r²SCAN molecular dynamics gives one impact of a neutral 50 eV Ar atom on initially adsorbate-free p(2×2) asymmetric-dimer Si(100) slab with F added at an areal density of 13.5 nm⁻² (normally incident, aim offset 0.1 Å from the highest Si atom, line passing F (0.8 Å above the top) at 1.30 Å and F (0.6 Å above the top) at 1.50 Å, slab 0 K, depth origin at the host's highest atom, increasing downward, negative above) (remark: one trajectory, not a mean) a distance from the projectile to its nearest atom (at 44.6 fs) of 2.58 Å, a distance from the projectile to its nearest atom (at 66.6 fs) of 2.37 Å, a distance from the projectile to its nearest atom (at 87.7 fs) of 2.75 Å and a distance from the projectile to its nearest atom (at 108.7 fs) of 3.39 Å.

r²SCAN molecular dynamics predicts that one impact of a neutral 25 eV Ar atom on α-quartz SiO2(0001) slab carrying 9.7 geminal silanols per nm², onto which 2.8 HF per nm² were placed (normal incidence (θ = 0°), target point 0.1 Å from the highest Si atom, passing 1.57 Å from H 1.6 Å above the top and 1.78 Å from O 1.6 Å above the top, slab held at 0 K, depth below the uppermost host atom (negative values above it)) (remark: one trajectory, not a mean) has a distance from the projectile to its nearest atom (at 37.1 fs) of 1.81 Å, a distance from the projectile to its nearest atom (at 40.1 fs) of 1.89 Å, a distance from the projectile to its nearest atom (at 99.8 fs) of 2.54 Å, a distance from the projectile to its nearest atom (at 196.9 fs) of 2.60 Å, a distance from the projectile to its nearest atom (at 258.3 fs) of 2.74 Å and a distance from the projectile to its nearest atom (at 351.9 fs) of 3.36 Å.

r²SCAN molecular dynamics gives one impact of a neutral 35 eV Ar atom on F-bearing amorphous Al2O3, rearranged (θ = 0° from the surface normal, impact parameter b = 1.32 Å (F, height 0.7 Å) and 1.45 Å (Al, depth 0.5 Å), T_slab = 0 K, depth = 0 at the topmost host atom, negative above) (remark: one trajectory, not a mean; a learned potential made the glass) a distance from the projectile to its nearest atom (at 32 fs) of 1.68 Å, a distance from the projectile to its nearest atom (at 34.8 fs) of 1.75 Å, a distance from the projectile to its nearest atom (at 58.1 fs) of 2.13 Å, a distance from the projectile to its nearest atom (at 90.7 fs) of 2.06 Å, a distance from the projectile to its nearest atom (at 131.7 fs) of 2.89 Å and a distance from the projectile to its nearest atom (at 165.2 fs) of 3.46 Å.